Simulation summary

Q: What does optB88-vdW give for tantalum disulfide (TaS2) [#166]?
A: The mean density of states in a window of roughly ±0.4 eV centred on EF is 0.478 states/eV per atom.

Q: What does LDA give for neutral interstitial Au (Au(i)) in Pd6AuSn12 [#148] (38-atom simulation cell) (remark: doubtful)?
A: The mean density of states in a window of roughly ±0.4 eV centred on EF is 0.444 states/eV per atom.

Q: What does r²SCAN give for a neutral Hf vacancy (V(Hf)) in Hf2RuAl3 [#166] (24-atom simulation cell)?
A: The mean density of states in a window of roughly ±0.4 eV centred on EF is 0.655 states/eV per atom.

Task: estimate the HSE06 result for a substitutional Fe impurity at the Co site (Fe(Co)) (site 5 of 7) in CoCu [#156] (14.3% Fe-doped).
Answer: mean density of states in a window of roughly ±0.4 eV centred on EF 0.308 states/eV per atom, spin polarization near the Fermi level -28.97 %, net spin magnetization integrated over the cell 14.12 μB and highest spin magnetic moment among all atomic sites 3.058 μB

Q: What does optB88-vdW give for Mo3VS7Te [#6]?
A: The mean density of states in a window of roughly ±0.4 eV centred on EF is 0.385 states/eV per atom.

Q: What does TASK give for Mo6ScCo17 [C2]?
A: The mean density of states in a window of roughly ±0.4 eV centred on EF is 0.921 states/eV per atom.

Q: What does rev-vdW-DF2 give for Hf2ZrTaS8 [#10]?
A: The mean density of states in a window of roughly ±0.4 eV centred on EF is 0.279 states/eV per atom.

Task: estimate the r²SCAN result for a substitutional Au impurity at the Cu site (Au(Cu)) in Zr4CuAs [#124] (1 in every 4 substituted).
Answer: mean density of states in a window of roughly ±0.4 eV centred on EF 0.805 states/eV per atom

Q: What does PBEsol give for V2CoNiSi2 [#115]?
A: The mean density of states in a window of roughly ±0.4 eV centred on EF is 1.123 states/eV per atom.

Task: estimate the r²SCAN result for a substitutional As impurity at the Sn site (As(Sn)) in Ba5Ga5Sn [#187] (1 in every 4 substituted).
Answer: mean density of states in a window of roughly ±0.4 eV centred on EF 0.302 states/eV per atom

Task: estimate the LDA result for a substitutional Ni impurity at the Ru site (Ni(Ru)) in Sc3RuAl2 [#123] (1 in every 4 substituted).
Answer: mean density of states in a window of roughly ±0.4 eV centred on EF 0.480 states/eV per atom

Task: estimate the PBEsol result for MoAlB4 [#71].
Answer: mean density of states in a window of roughly ±0.4 eV centred on EF 0.285 states/eV per atom